First-principles data

When a Hf–N defect pair (Hf_La–N_O) in hexagonal La2O3 (space group P-3m1) (0 charge state, O site with coordination number 4, point group C3v) is calculated with PBEsol at r2SCAN's lattice, the N–Hf bond length at the defect is 1.959 Å.

We ran HSE06 at r2SCAN's lattice on a Hf–N defect pair (Hf_Y–N_O) in cubic Y2O3 (C1-symmetric defect with net charge -1) and found that its N–Hf bond length at the defect is 2.029 Å.